DFT results

BaMoS4 [I41/a], (001) surface, 4.1 Å film by HSE06@PBE → IP 6.46 eV